Within HSE06, Cu2Ga2Te3S (C2) is found to have a calculated direct band gap of 1.48 eV.